Simulation summary

compound & symmetry & case & theory & result & measured \\
\hline
monoclinic In$_{2}$GeSiO$_{7}$ & Cm & +0.8% biaxial strain in the (100) plane & DFT-PBEsol & volume 12.6 Å³ per atom & - \\
tetragonal LiAgCl$_{2}$ & P4/mmm & - & PET-MAD-S 1.6 (machine-learned potential) & shear modulus (Hill average) 12.77 GPa; Young's modulus (Hill average) 34.81 GPa; elastic constant C11 59.08 GPa; elastic constant C12 38.00 GPa; elastic constant C13 30.69 GPa; elastic constant C33 64.47 GPa & - \\
cubic MnRhNiSn & F$\bar{4}$3m & - & DFT-PBE & magnetic moment 1.07 μB per atom & MnRhNiSn (L2_1 Heusler, Fm-3m): saturation moment per atom 1.01 μB \\
CoNi3 & Cmmm & +1% biaxial strain in the (001) plane & MACE-MPA-0 (machine-learned potential) & volume 11.1 Å³ per atom & - \\